First-principles data

* hafnium mononitride (Fm-3m, No. 225), Cd diffusing by the vacancy mechanism, replacing nitrogen, with a nitrogen-site vacancy as its partner: optB86b-vdW on r²SCAN geometries (remark: the same calculation in r2SCAN missed its lab check) diffusion activation energy at constant vacancy concentration 2.95 eV
* ruthenium aluminide (Pm-3m, No. 221), Os diffusing by the vacancy mechanism, replacing ruthenium, with a ruthenium-site vacancy as its partner: optB86b-vdW on r²SCAN geometries (remark: the same calculation in r2SCAN missed its lab check) diffusion activation energy at constant vacancy concentration 2.47 eV
* Nb4N3 (I4/mmm, No. 139), Ge diffusing by the vacancy mechanism, replacing niobium, with a niobium-site vacancy as its partner: r²SCAN (remark: this method missed its lab check) diffusion activation energy at constant vacancy concentration 3.20 eV
* zirconium disilicide (Cmcm, No. 63), Mo diffusing by the vacancy mechanism, substitutional on the Zr site, bound to V_Zr, lattice parameters c < a < b: optB86b-vdW on r²SCAN geometries (remark: the same calculation in r2SCAN missed its lab check; an upper bound) diffusion activation energy at constant vacancy concentration 4.30 eV
* AuAl2 (Fm-3m), Pt migration by the vacancy mechanism, starting from Pt on Al's site and a vacancy of Al, whose lowest pair has Pt moved to Au's site: optB86b-vdW on r²SCAN geometries (remark: the same calculation in r2SCAN missed its lab check) diffusion activation energy at constant vacancy concentration 0.67 eV
* tantalum mononitride (P-6m2, No. 187), Ir diffusing by the vacancy mechanism, replacing tantalum, with a tantalum-site vacancy as its partner: r²SCAN (remark: this method missed its lab check; may not be converged with the cell's size) diffusion activation energy at constant vacancy concentration 2.05 eV
* zirconium diboride (P6/mmm, No. 191), Ca diffusing by the vacancy mechanism, replacing zirconium, with a zirconium-site vacancy as its partner: PBEsol on r²SCAN geometries (remark: the same calculation in r2SCAN missed its lab check; may not be converged with the cell's size) diffusion activation energy at constant vacancy concentration 6.10 eV
* Ti2AlN (P63/mmc), Ge migration by the vacancy mechanism, on Al's site, paired with a vacancy of Al: RPBE on r²SCAN geometries (remark: the same calculation in r2SCAN missed its lab check) diffusion activation energy at constant vacancy concentration 0.55 eV
* VN (P-6m2), Si migration by the vacancy mechanism, on N's site, paired with a vacancy of N: PBEsol on r²SCAN geometries (remark: the same calculation in r2SCAN missed its lab check; a structure wasn't relaxed in its final electronic state; an upper bound) diffusion activation energy at constant vacancy concentration 3.12 eV
* iridium dioxide (P4_2/mnm, No. 136), Y diffusing by the vacancy mechanism, replacing iridium, with an iridium-site vacancy as its partner: PBEsol on r²SCAN geometries (remark: the same calculation in r2SCAN missed its lab check; a structure wasn't relaxed in its final electronic state) diffusion activation energy at constant vacancy concentration 4.24 eV
* hafnium monocarbide (Fm-3m, No. 225), Rh diffusing by the vacancy mechanism, replacing hafnium, with a hafnium-site vacancy as its partner: RPBE on r²SCAN geometries (remark: the same calculation in r2SCAN missed its lab check; a lower path may be missing) diffusion activation energy at constant vacancy concentration 3.12 eV
* molybdenum phosphide (P-6m2, No. 187), Rh diffusing by the vacancy mechanism, replacing molybdenum, with a molybdenum-site vacancy as its partner: RPBE on r²SCAN geometries (remark: the same calculation in r2SCAN missed its lab check) diffusion activation energy at constant vacancy concentration 3.43 eV
* TiAlN2 (I4_1/amd, No. 141), Rh diffusing by the vacancy mechanism, alloy with ordered site occupancy, diffusing atom at a N lattice site, forming a pair with a missing N atom: optB86b-vdW on r²SCAN geometries (remark: the same calculation in r2SCAN missed its lab check) diffusion activation energy at constant vacancy concentration 2.63 eV
* dimolybdenum carbide (Pbcn, No. 60), Au diffusing by the vacancy mechanism, on the Mo site, paired with a V_Mo, axes a < c < b: PBEsol on r²SCAN geometries (remark: the same calculation in r2SCAN missed its lab check) diffusion activation energy at constant vacancy concentration 2.47 eV
* ruthenium monosilicide (Pm-3m, No. 221), Os diffusing by the vacancy mechanism, begun from Os on an Si site and an Si vacancy, lowest pair configuration with Os relocated to an Ru site: PBEsol on r²SCAN geometries (remark: the same calculation in r2SCAN missed its lab check; may not be converged with the cell's size) diffusion activation energy at constant vacancy concentration 1.35 eV
* dinickel silicide (Pnma, No. 62), Rh diffusing by the vacancy mechanism, Ni sublattice, paired with V_Ni, lattice parameters b < a < c: PBEsol on r²SCAN geometries (remark: the same calculation in r2SCAN missed its lab check) diffusion activation energy at constant vacancy concentration 1.19 eV
* Ru2Al3 (I4/mmm, No. 139), Fe diffusing by the vacancy mechanism, replacing aluminum, with an aluminum-site vacancy as its partner: PBEsol on r²SCAN geometries (remark: the same calculation in r2SCAN missed its lab check; an upper bound) diffusion activation energy at constant vacancy concentration 0.69 eV
* titanium diboride (P6/mmm, No. 191), Li diffusing by the vacancy mechanism, replacing titanium, with a titanium-site vacancy as its partner: PBEsol on r²SCAN geometries (remark: the same calculation in r2SCAN missed its lab check; may not be converged with the cell's size) diffusion activation energy at constant vacancy concentration 5.52 eV
* scandium trialuminide (Pm-3m, No. 221), Be diffusing by the vacancy mechanism, replacing aluminum, with an aluminum-site vacancy as its partner: r²SCAN (remark: this method missed its lab check) diffusion activation energy at constant vacancy concentration 1.16 eV
* TiTaN2 (I4_1/amd, No. 141), Ge diffusing by the vacancy mechanism, alloy with ordered site occupancy, diffusing atom at a N lattice site, forming a pair with a missing N atom: optB86b-vdW on r²SCAN geometries (remark: the same calculation in r2SCAN missed its lab check) diffusion activation energy at constant vacancy concentration 2.19 eV
* nickel monosilicide (Pnma, No. 62), Bi diffusing by the vacancy mechanism, Si sublattice, paired with V_Si, lattice parameters b < a < c: optB86b-vdW on r²SCAN geometries (remark: the same calculation in r2SCAN missed its lab check) diffusion activation energy at constant vacancy concentration 0.80 eV
* Mo3Al (Pm-3n, No. 223), Ga diffusing by the vacancy mechanism, begun from Ga on an Mo site and an Mo vacancy, lowest pair configuration with Ga relocated to an Al site: optB86b-vdW on r²SCAN geometries (remark: the same calculation in r2SCAN missed its lab check; an upper bound) diffusion activation energy at constant vacancy concentration 2.13 eV
* titanium monosilicide (Pnma, No. 62), Fe diffusing by the vacancy mechanism, on the Ti site, paired with a V_Ti, axes b < c < a: r²SCAN (remark: this method missed its lab check) diffusion activation energy at constant vacancy concentration 2.88 eV
* tantalum diboride (P6/mmm, No. 191), Si diffusing by the vacancy mechanism, replacing tantalum, with a tantalum-site vacancy as its partner: r²SCAN (remark: this method missed its lab check; the ideal crystal is unstable in this method; an upper bound) diffusion activation energy at constant vacancy concentration 3.66 eV
* tungsten disilicide (I4/mmm, No. 139), vanadium diffusing by the vacancy mechanism, replacing tungsten, with a tungsten-site vacancy as its partner: PBEsol on r²SCAN geometries (remark: the same calculation in r2SCAN missed its lab check; may not be converged with the cell's size; an upper bound) diffusion activation energy at constant vacancy concentration 6.85 eV
* tungsten carbide (P-6m2, No. 187), Ti diffusing by the vacancy mechanism, replacing tungsten, with a tungsten-site vacancy as its partner: optB86b-vdW on r²SCAN geometries (remark: the same calculation in r2SCAN missed its lab check; may not be converged with the cell's size) diffusion activation energy at constant vacancy concentration 3.42 eV
* titanium disilicide (Cmcm, No. 63), Zr diffusing by the vacancy mechanism, on the Ti site, paired with a V_Ti, axes a < c < b: r²SCAN (remark: this method missed its lab check; an upper bound) diffusion activation energy at constant vacancy concentration 5.49 eV
* divanadium nitride (P-31m, No. 162), Cr diffusing by the vacancy mechanism, occupying the V lattice site, associated with a missing V atom: RPBE on r²SCAN geometries (remark: the same calculation in r2SCAN missed its lab check) diffusion activation energy at constant vacancy concentration 2.29 eV
* titanium mononitride (Fm-3m, No. 225), Bi diffusing by the vacancy mechanism, replacing nitrogen, with a nitrogen-site vacancy as its partner: PBEsol on r²SCAN geometries (remark: the same calculation in r2SCAN missed its lab check) diffusion activation energy at constant vacancy concentration 2.69 eV
* MoC (P-6m2), Ga migration by the vacancy mechanism, on Mo's site, paired with a vacancy of Mo: r²SCAN (remark: this method missed its lab check) diffusion activation energy at constant vacancy concentration 2.10 eV
* Ti2AlC (P63/mmc), Pt migration by the vacancy mechanism, on Al's site, paired with a vacancy of Al: r²SCAN (remark: this method missed its lab check) diffusion activation energy at constant vacancy concentration 0.67 eV
* titanium monocarbide (Fm-3m, No. 225), Ir diffusing by the vacancy mechanism, replacing carbon, with a carbon-site vacancy as its partner: RPBE on r²SCAN geometries (remark: the same calculation in r2SCAN missed its lab check) diffusion activation energy at constant vacancy concentration 1.77 eV